Calculated properties

With PBEsol ΔSCF on r2SCAN+rVV10 geometries, we obtain for a surface O atom (bonded to Si, and to Zr of the adsorbate; 0.8 Å below the adsorbate-free surface's top heavy atom) beside reacted ZrCl4 (split into Cl3Zr (on O) and Cl (on Si)) on dried a-SiO2 slab with a free OH coverage of 1.4 nm⁻² and strained Si exposed at the surface (at a coverage of 0.69/nm²) (remark: its lab check passed, but had no case like this; one small patch, and a learned potential made the glass; the surface is metastable, as it has a lower form; other products may be lower) a BE(O 1s) relative to E_vac of the surface prior to adsorption (single-line experimental calibration) of 537.47 eV and a ΔEB(O 1s) relative to the substrate line of -0.71 eV.